Crystal; System; Method; Result
gaseous GaCl2(OH2); name: aquadichlorogallium; ωB97M-V//ωB97X-D3(BJ); "Ga 4s contribution to the hole orbital after ionisation without geometry relaxation 39 %; Cl 3p contribution to the hole orbital after ionisation without geometry relaxation 32 %; Ga 4p contribution to the hole orbital after ionisation without geometry relaxation 19 %; hole-orbital weight outside the occupied free-atom shells (vertical ionization) 7 %; root-mean-square (RMS) radius of the orbital from which the electron is removed in vertical ionization 1.9 Å"
gaseous Ga(Me-amd); name: (N,N'-dimethylacetamidinato)gallium; ωB97M-V//ωB97X-D3(BJ); "Ga 4s contribution to the hole orbital after ionisation without geometry relaxation 38 %; N 2p contribution to the hole orbital after ionisation without geometry relaxation 26 %; Ga 4p contribution to the hole orbital after ionisation without geometry relaxation 21 %; C 2p contribution to the hole orbital after ionisation without geometry relaxation 6 %; root-mean-square (RMS) radius of the orbital from which the electron is removed in vertical ionization 2.0 Å"
gaseous GaCl2(NH3); name: amminedichlorogallium; ωB97M-V//ωB97X-D3(BJ); "Ga 4s contribution to the hole orbital after ionisation without geometry relaxation 38 %; Cl 3p contribution to the hole orbital after ionisation without geometry relaxation 28 %; Ga 4p contribution to the hole orbital after ionisation without geometry relaxation 22 %; hole-orbital weight outside the occupied free-atom shells (vertical ionization) 7 %; root-mean-square (RMS) radius of the orbital from which the electron is removed in vertical ionization 1.9 Å"
gaseous GaMeI; name: iodo(methyl)gallium; ωB97M-V//ωB97X-D3(BJ); "Ga 4s contribution to the hole orbital after ionisation without geometry relaxation 28 %; Ga 4p contribution to the hole orbital after ionisation without geometry relaxation 26 %; I 5p contribution to the hole orbital after ionisation without geometry relaxation 20 %; C 2p contribution to the hole orbital after ionisation without geometry relaxation 14 %; hole-orbital weight outside the occupied free-atom shells (vertical ionization) 7 %; root-mean-square (RMS) radius of the orbital from which the electron is removed in vertical ionization 2.1 Å"
gaseous GaCl; name: gallium monochloride; ωB97M-V//ωB97X-D3(BJ); "Ga 4s contribution to the hole orbital after ionisation without geometry relaxation 44 %; Cl 3p contribution to the hole orbital after ionisation without geometry relaxation 42 %; Ga 4p contribution to the hole orbital after ionisation without geometry relaxation 12 %; root-mean-square (RMS) radius of the orbital from which the electron is removed in vertical ionization 1.9 Å"
gaseous Ga(NCO); name: (isocyanato)gallium; ωB97M-V//ωB97X-D3(BJ); "Ga 4s contribution to the hole orbital after ionisation without geometry relaxation 66 %; Ga 4p contribution to the hole orbital after ionisation without geometry relaxation 14 %; N 2p contribution to the hole orbital after ionisation without geometry relaxation 8 %; N 2s contribution to the hole orbital after ionisation without geometry relaxation 7 %; root-mean-square (RMS) radius of the orbital from which the electron is removed in vertical ionization 1.5 Å"
gaseous GaCl(PH3); name: chloro(phosphine)gallium; ωB97M-V//ωB97X-D3(BJ); "Ga 4s contribution to the hole orbital after ionisation without geometry relaxation 41 %; Cl 3p contribution to the hole orbital after ionisation without geometry relaxation 27 %; P 3p contribution to the hole orbital after ionisation without geometry relaxation 13 %; Ga 4p contribution to the hole orbital after ionisation without geometry relaxation 11 %; root-mean-square (RMS) radius of the orbital from which the electron is removed in vertical ionization 2.2 Å"